Simulation summary

DFT-PBE run on C54 TiSi₂ (100) [Fddd], film 4.8 angstroms in thickness finished: density of states within about 0.2 eV of the Fermi energy = 0.633 states/eV per atom
DFT-r2SCAN run on Al₂SeS, atomically thin sheet finished: VBM depth below vacuum = 6.29 eV
DFT-r2SCAN run on MoN (11-20) [P6₃/mmc], film 7.1 angstroms in thickness finished: work function φ = 4.23 eV; vs experiment: MoN (phase not stated): work function 5.33 eV (capacitor top electrode material)
DFT-PBE run on InGaP₆O₁₈ [P1] (remark: doubtful) finished: mh* (harmonic average over directions) = 3.939 m_e